Simulation summary

HfO2:La (Pca2₁, 12.5% cation-site substitution, 3.12% of O sites vacant for charge balance) (coherent with the (111) plane of the polar phase at +2% biaxial strain, in its own most stable orientation, one SQS supercell (Hf28La4O62)) was studied in r2SCAN+rVV10 (remark: the best-oriented polar phase is strongly distorted), where its Bader charge of La (average) equals 2.15 e, its Bader charge of Hf (average) equals 2.72 e and its Bader charge of O (average) equals -1.37 e.
Within r2SCAN+rVV10, polar orthorhombic HfO2 (space group Pca2_1) with compensating V_O on 1.56% of O sites and La on 6.25% of cation sites, the dopants filling adjacent cation planes normal to the b axis in turn (no external stress, supercell composition Hf30La2O63) is found to have a Bader charge of La (average) of 2.14 e, a Bader charge of Hf (average) of 2.72 e and a Bader charge of O (average) of -1.37 e.